formula, symmetry, method, shear modulus [GPa], Young's modulus [GPa]
LiFeSb2O7, No. 20, r2SCAN+U, 115, 288
NbOCl2, C2, r2SCAN+D4, 22, 53